Crystal  Symmetry  Theory  Remark  Result
RhCa2B10  #55  DFT-r2SCAN  -  abs. cross section per particle volume (small sphere in water, 400–700 nm) 16 μm²/μm³; abs. cross section per particle volume (small sphere in water, 700–1350 nm) 8.9 μm²/μm³
C4H10N4O2  P-1  DFT-r2SCAN  -  band gap Eg neglecting spin-orbit coupling (r2SCAN) 5.35 eV
Fe2Ge  #164  DFT-r2SCAN  -  optical reflectivity R at 450 nm 49 %; optical reflectivity R at 550 nm 59 %; optical reflectivity R at 633 nm 56 %; optical reflectivity R at 650 nm 56 %
MgCa2TeO6  #12  DFT-r2SCAN  -  E_form -2.53 eV atom⁻¹
Fe3LaBa2O9  #164  r²SCAN+U  -  occupation n_5p per Ba atom 5.9; centroid of the occupied Ba 5p PDOS (E_VBM = 0) -10.16 eV; occupation n_5d per La atom 1.1; centroid of the occupied La 5d PDOS (E_VBM = 0) -2.66 eV; occupation n_4f per La atom 0.2; centroid of the occupied La 4f PDOS (E_VBM = 0) -1.72 eV
AlGa2Co  #63  DFT-r2SCAN  -  abs. cross section per particle volume (small sphere in water, 400–700 nm) 7.3 μm²/μm³; abs. cross section per particle volume (small sphere in water, 700–1350 nm) 3.6 μm²/μm³
Y3Pt4Ga4  Immm  DFT-r2SCAN  -  optical reflectivity R at 450 nm 47 %; optical reflectivity R at 550 nm 49 %; optical reflectivity R at 633 nm 58 %; optical reflectivity R at 650 nm 59 %
ZnTi  #51  DFT-r2SCAN  -  single-crystal elastic constant C11 225 GPa; single-crystal elastic constant C12 64.5 GPa; single-crystal elastic constant C13 56.5 GPa; single-crystal elastic constant C22 170 GPa; single-crystal elastic constant C23 102 GPa; single-crystal elastic constant C33 178 GPa
Y8Si3PTe4  #166  r²SCAN+rVV10  -  E_form -1.45 eV atom⁻¹
hcp Li  P63/mmc  DFT-r2SCAN  -  interband contribution to ε2 at 3 eV 0.26; interband contribution to ε2 at 5 eV 0.60
Co4Fe5  #139  DFT-r2SCAN  -  mean Bader effective charge QB of Fe 0.15 e; mean Bader effective charge QB of Co -0.19 e
CuFeTi2  #225  DFT-r2SCAN  -  reflection dip wavelength λ_dip 610 nm; reflectivity at the dip 43 %
C8H10F2N6O3  #2  r²SCAN+rVV10  -  ⟨V_Bader⟩(C) 6.7 Å^3; ⟨V_Bader⟩(H) 2.9 Å^3; ⟨V_Bader⟩(O) 17.1 Å^3; ⟨V_Bader⟩(N) 14.6 Å^3; ⟨V_Bader⟩(F) 15.3 Å^3
CuBi5S8  #216  r²SCAN+rVV10  -  modulus of rigidity (G) 6.3 GPa; modulus of elasticity 18.4 GPa; Poisson's ratio 0.45; D_calc 6.14 g/cm3; bulk modulus 62.0 GPa; A^U 0.84
Cs3MnI5  I4/mcm  r²SCAN + SOC  -  MAE per unit volume -0.054 MJ/m³; E_MAE -0.14 meV per magnetic atom; magnetization due to electron spin 0.14 T
Ir3ZnGa2  P4/mmm  DFT-r2SCAN  -  average volume per atom 13.7 A^3/atom
Sn4Al2Ca3  #12  DFT-r2SCAN  -  theoretical bandgap energy 0.00 eV
ZnIr4Nb3  #123  DFT-r2SCAN  -  L* 80; a* -2; b* value -1; metric chroma C*ab 2
InCd2TlCl8  #12  r²SCAN + SOC  -  spin splitting ΔEVB 0.00 meV; linear-in-k valence-band spin-splitting parameter 0.00 eV Å; magnitude of the conduction-band spin splitting 0.00 meV; spin-splitting parameter α of the conduction band 0.00 eV Å
C16H12N2O2  #2  DFT-HSE06  -  theoretical bandgap energy 3.60 eV
ZnSbN  #8  r²SCAN+rVV10  metallic, and in good metals electrons carry most of the heat  ratio of bulk to shear moduli (K/G) 2.66; longitudinal speed of sound 2.35 km s⁻¹; transverse sound velocity 1.17 km s⁻¹; Debye-averaged speed of sound 1.32 km s⁻¹; Debye temperature 137 K; minimum lattice thermal conductivity κ_min 0.32 W/mK
Au3O4  #14  DFT-r2SCAN  -  plasma frequency 1.90 eV; square root of the mean-square Fermi velocity 2.28 ×10⁵ m/s; interconnect figure of merit ρλ 33.7 ×10⁻¹⁶ Ω m²; smallest intraband plasma frequency 1.57 eV; Drude plasma energy (maximum over directions) 2.07 eV; figure of merit ρλ along the optimal transport axis 29.3 ×10⁻¹⁶ Ω m²
Zn4NiMg5  #123  DFT-r2SCAN  -  zz component of the Ni electric-field-gradient tensor in its principal axis system 0.65 ×10²¹ V/m²; asymmetry parameter η of the Ni EFG tensor 0.00; magnitude of CQ(Ni) 2.54 MHz; highest Ni NQR frequency 1.27 MHz
C15H20O2  #9  r²SCAN+rVV10  -  density of states effective mass for electrons 12 m₀; 300 K effective density of conduction-band states NC 1e+21 cm⁻³; gap to the next-higher conduction band 0.00 eV; hole effective mass mh* 12 m₀; DOS effective mass m*_DOS (holes) 7.9 m₀; effective density of states in the valence band at 300 K 5.6e+20 cm⁻³
GaAgTi4C2  #194  DFT-r2SCAN  -  optical reflectivity R at 450 nm 45 %; optical reflectivity R at 550 nm 45 %; optical reflectivity R at 633 nm 43 %; optical reflectivity R at 650 nm 44 %
Mo3MnK4O12  #2  r²SCAN+U shifted to the HSE06 gap  -  energy at which direct absorption first reaches 1 per micrometre 3.92 eV; theoretical onset–gap separation (E_onset − E_gap) 0.00 eV; energy at which direct absorption first reaches 10 per micrometre 4.08 eV; direct absorption coefficient at 589 nm 0.00 per μm; theoretical maximum power conversion efficiency of a 0.5 μm thick solar cell from direct absorption 0.1 %
Ca3BCNCl2  Pnma  DFT-r2SCAN  -  occupation n_3p per Cl atom 5.8; centroid of the occupied Cl 3p PDOS (E_VBM = 0) -4.72 eV
LaBN2  P-1  DFT-HSE06  -  theoretical bandgap energy 3.25 eV
V2RhS6  #12  r²SCAN+rVV10  -  density of electronic states at εF 0.39 per eV per atom
Ti2Zr6Sc  #15  DFT-r2SCAN  -  minimum Ti–Ti interatomic distance 2.83 Å; nearest-neighbour bond length d(Zr–Ti) 2.92 Å; minimum Zr–Zr interatomic distance 2.94 Å; nearest-neighbour bond length d(Sc–Zr) 3.06 Å
Sr3Co2RhO9  C2  r²SCAN+U  -  single-crystal elastic constant C44 48.6 GPa; single-crystal elastic constant C55 46.9 GPa; single-crystal elastic constant C66 50.2 GPa; single-crystal elastic constant C15 26.7 GPa; single-crystal elastic constant C25 -14.6 GPa; single-crystal elastic constant C35 14.0 GPa
BaPuF5  P4/mmm  r²SCAN+U  -  formation energy relative to the convex hull 3 meV per atom; D_calc 7.46 g/cm3